DFT-r2SCAN gives Ra3SrS4 (space group Cmmm) a lowest optical phonon at the zone centre (negative if imaginary) of 49.11 cm⁻¹, a mean electronic relative permittivity of 4.293 and a long-wavelength refractive index (mean over directions) of 2.072.